Computed values

According to DFT (LDA), Cu₂VSe₂S₂ (Cmm2) (remark: doubtful: it includes the strain energy of another functional's geometry) has a ΔE_mix vs. P-42m Cu₂VS₄ and P-42m Cu₂VSe₄ of -4.046 meV/atom.